Calculated properties

DFT-PBE predicts that CdHgSTe [P-4m2, #115] has a formation enthalpy of -0.3 eV atom⁻¹.
r2SCAN+rVV10 predicts that CGe3 [P-3m1, #164] has a formation enthalpy of 0.5 eV atom⁻¹.